Calculated properties

Calculations on a hafnium-on-carbon substitution (Hf_C) in 4H-silicon carbide (P6₃mc) (4H polytype, C(h) site, neutral, Hf relaxed off-site into an interstitial-vacancy-like configuration, defect concentration 1×10²⁰ cm⁻³, directionally averaged) with r2SCAN + T-matrix and Boltzmann transport (remark: this method missed its lab check) yield a relative decrease in lattice thermal conductivity κ_L at 300 K of 77 % and an added lattice thermal resistivity Δ(1/κ_L) at 300 K of 7.8 m K/kW.